[PBEsol] Au2Hf (P6/mmm): softest optical mode frequency at q = 0 (negative if unstable) = 50.95 cm⁻¹
[vdW-DF3-opt1] F6In2MgZn (Fm-3m): calculated E_gap = 2.74 eV
[HSE06] Ag2Al2CuPt (C2): ΔHf = -0.37 eV per atom
[rVV10] HfS6SnZr (P312), with the lattice vectors of HfZrSnSe6 (remark: without LO-TO splitting): highest phonon wavenumber at q = 0 (without LO–TO splitting) = 288 cm⁻¹